DFT results

| compound | method | interatomic distance from chromium to the oxygen atom of the leaving ligand in the reactant [Å] | Wiberg-Mayer bond order to the leaving group (total) | relaxed force constant of the dissociating bond [N/m] | QTAIM charge of the leaving ligand in the reactant [e] | ΔE_elec for dissociation into unrelaxed fragments [kJ mol⁻¹] |
|---|---|---|---|---|---|---|
| gas-phase reaction CrO2 → CrO + O | PBE0-D3(BJ) | 1.585 | 1.72 | 752 | -0.87 | 487 |